First-principles data

La₂Ni₉Sb (101) surface (Cmmm, no. 65) by r2SCAN meta-GGA => surface energy 1.61 J/m²
CaCuAs (0001) surface (P6₃/mmc, no. 194) by r2SCAN meta-GGA => surface energy 1.11 J/m²
Ba₂ZnO₃ (111̄) surface (C2/c, no. 15) by r²SCAN+rVV10 => surface energy 0.90 J/m²
AgCu₂PTe₄ (101) surface (I4̄2m, no. 121) by r²SCAN+rVV10 => surface energy 0.48 J/m²
Zr₂O (112̄1) surface (P312, no. 149) by r²SCAN+rVV10 => surface energy 2.06 J/m²
Ti3H2 (Immm), (110) surface by r2SCAN meta-GGA => surface energy 1.84 J/m²
RbSb (101̄) surface (P2₁/c, no. 14) by r²SCAN+rVV10 => surface energy 0.27 J/m²
Sm₃GaS₆ (100) surface (Pnnm, no. 58) by r2SCAN meta-GGA => surface energy 0.76 J/m²